crystal; system; method; remark; segregation energy from its most stable site in bulk Ru (negative if bound) [eV]
hcp Ru asymmetric 77° GB (9 5̄ 4̄ 3̄)/(3̄ 8 5̄ 7̄) with interstitial O; site ranked 73 of 116 from the most stable by a learned potential, 1.09 solute atoms per nm²; DFT (PBEsol); not checked against measurements; -0.57